First-principles data

r2SCAN+rVV10 gives K3CeU3S8 in R-3m an avg. Bader charge (K) of 0.82 e, an avg. Bader charge (Ce) of 1.84 e, an avg. Bader charge (U) of 2.00 e and an avg. Bader charge (S) of -1.29 e.